Calculated properties

LDA predicts that Pb2AlNbO6 (Pmm2) has a formation energy of -2.49 eV per atom.